{"compound": "Pd2Si (palladium silicide)", "space_group": "P-62m", "system": "(10-10) facet, outer planes as cut: Pd/Si/Pd/Pd at depths of 0.0/0.4/0.7/1.9 Å", "method": "RPBE//rev-vdW-DF2", "remark": "not checked against measurements", "specific surface energy [J m⁻²]": 1.5}
{"compound": "TiSi (titanium monosilicide)", "space_group": "Pnma", "system": "(1 1 0) facet, outer planes as cut: Si/Si/Ti/Ti at depths of 0.0/0.3/0.7/1.2 Å, axes: 6.5 × 3.6 × 5.0 Å", "method": "RPBE//rev-vdW-DF2", "remark": "not checked against measurements", "specific surface energy (at mid-range chemical potentials) [J m⁻²]": 1.7}
{"compound": "Al3Ti (titanium trialuminide)", "space_group": "I4/mmm", "system": "(1 0 3) facet, outer planes as cut: Ti/Al/Al/Al at depths of 0.0/0.6/1.1/1.7 Å, axes: 3.8 × 3.8 × 8.6 Å", "method": "rev-vdW-DF2", "remark": "not checked against measurements", "specific surface energy (at mid-range chemical potentials) [J m⁻²]": 2.6, "specific surface energy (Al-poor limit) [J m⁻²]": 2.5, "specific surface energy (Al-rich limit) [J m⁻²]": 2.8}
{"compound": "isolated slab with 3 metal-atom layers built from bulk ferroelectric Pca21 ZrO2 in the (001) orientation", "system": "c as the polar axis, 1×2 slab, 1 O²⁻ removed from the negative side and placed on the positive side in each 53 Å² cell", "method": "r²SCAN+rVV10", "remark": "not checked against measurements; it may have no barrier to the lower form; only metastable", "specific surface energy (mean of both faces) [J m⁻²]": 2.1, "energy above the bulk monoclinic (P21/c) polymorph [meV per cation]": 1217.0, "E_rel with respect to the lowest minimum located for this film [meV per cation]": 203, "vacuum-level shift on going from the negatively to the positively polarised face [eV]": 0.68}